{"compound": "Ge2Si9C", "space_group": "P3m1", "system": "+1.6% biaxial strain in the (0001) plane", "method": "SevenNet-0 (machine-learned potential)", "energy relative to the unstrained cell [meV/atom]": 4.225, "mean in-plane stress, positive in tension [GPa]": 2.170}
{"compound": "Cd5S2Se2Te", "space_group": "I-4m2", "method": "DFT-PBEsol", "lattice constant a [Å]": 4.302, "lattice constant c [Å]": 30.03, "density [g/cm³]": 5.448, "mean distance to the nearest neighbour [Å]": 2.603, "shortest distance from Se to its first shell of neighbours [Å]": 2.633, "longest distance from Se to its first shell of neighbours [Å]": 2.635}
{"compound": "ZnSiN2", "space_group": "P3m1", "method": "PBE+D3", "mean electron mass [electron masses]": 0.23}
{"compound": "NaLuSe2", "space_group": "R-3m", "method": "optB88-vdW", "volume [Å³ per atom]": 24.6}